DFT results

Compound  Space group  Method  DOS(EF) [per eV per atom]
CaNi5P3  No. 63  r²SCAN  0.45
Pd12Sn3W  No. 123  r²SCAN  0.33
MnZn2  P-62m  r²SCAN  0.33
AgAlPd6  No. 123  r²SCAN  0.93
CoS4Y6  No. 63  r²SCAN  0.42
AlGaNiPd  No. 99  r²SCAN  0.34
LaSc2  No. 164  r²SCAN  0.95
NpOs2U3  No. 8  r²SCAN  1.14
Ag2La3  No. 139  r²SCAN  0.95
Mg3Au13  P4mm  r²SCAN  0.25
Sc5Au4Zn  P4/mmm  r²SCAN  0.60
NiPt3  No. 166  r²SCAN  0.77
BaIn2Rh2  No. 12  r²SCAN  0.32
F4In2Y  No. 139  r²SCAN  0.11
AsTa2  No. 58  r²SCAN  0.41
AuCuSn  No. 139  r²SCAN  0.29